* ZrW2Te6 (P-31m): LDA mean density of states in a window of roughly ±0.4 eV centred on EF 0.555 states/eV per atom, maximum zone-centre phonon frequency ω_max of the modelled cell 251.2 cm^-1
* Co4Pt5Cu (Cm): r2SCAN mean density of states in a window of roughly ±0.4 eV centred on EF 0.848 states/eV per atom, spin polarization near the Fermi level -52.56 %, maximum site-projected spin moment 2.181 Bohr magnetons
* tetragonal Sn₁₆Ga₂Ag₉ (I4mm), intermediate pair: PBEsol mean density of states in a window of roughly ±0.4 eV centred on EF 0.399 states/eV per atom
* tetragonal PbPt₅Si (P4/mmm), neutral Pt antisite on the Si site (Pt_Si), 28-atom host supercell: LDA mean density of states in a window of roughly ±0.4 eV centred on EF 0.547 states/eV per atom
* tetragonal RuFeLaGe₂ (I-4m2), neutral C interstitial (Cᵢ), 25-atom host supercell: SOGGA mean density of states in a window of roughly ±0.4 eV centred on EF 0.666 states/eV per atom
* tetragonal Ni₅CoMn₂ (P4/mmm): PBEsol mean density of states in a window of roughly ±0.4 eV centred on EF 1.288 states/eV per atom, spin polarization near the Fermi level 21.36 %, maximum site-projected spin moment 2.971 Bohr magnetons
* trigonal La₃Te₂S (P-3m1): PBEsol mean density of states in a window of roughly ±0.4 eV centred on EF 0.634 states/eV per atom
* hexagonal SnAl₅Sr₂Ba₃ (P-6m2), neutral vacancy on the Sr sublattice (V_Sr), 33-atom host supercell: PBEsol mean density of states in a window of roughly ±0.4 eV centred on EF 0.522 states/eV per atom
* monoclinic Sn₃Ge₄Si₅ (Pm), C substitutional on Ge (C_Ge) (next to 2 Ge and 2 Si), sublattice concentration 1/8: LDA mean density of states in a window of roughly ±0.4 eV centred on EF 0.126 states/eV per atom
* tetragonal Ga₂Pt₉Ta (P4/mmm), neutral N interstitial (Nᵢ), 24-atom host supercell: v2-sregTM mean density of states in a window of roughly ±0.4 eV centred on EF 0.449 states/eV per atom
* CaLaPt4 (F-43m): MS1 mean density of states in a window of roughly ±0.4 eV centred on EF 0.579 states/eV per atom
* orthorhombic Ga₄Au₃Sr₂Sb (C222), Si substitutional on Ga (Si_Ga) (site 2 of 3), sublattice concentration 1/12: HSE06 mean density of states in a window of roughly ±0.4 eV centred on EF 0.308 states/eV per atom
* tetragonal Sn₃InRh₄La₂ (P-4m2), neutral vacancy on the Rh sublattice (V_Rh) (site 3 of 3), 30-atom host supercell: r2SCAN mean density of states in a window of roughly ±0.4 eV centred on EF 0.669 states/eV per atom
* rhombohedral Zn₈AuMg₃ (R3m): AM05 mean density of states in a window of roughly ±0.4 eV centred on EF 0.253 states/eV per atom
* triclinic MoTiZr₂C₄ (P-1), Ge substitutional on C (Ge_C) (next to 2 Mo, 1 Ti and 3 Zr), sublattice concentration 1/16: vdW-DF3-opt2 mean density of states in a window of roughly ±0.4 eV centred on EF 0.332 states/eV per atom
* tetragonal Sn₃Mg (I4/mmm): HSE06 mean density of states in a window of roughly ±0.4 eV centred on EF 0.455 states/eV per atom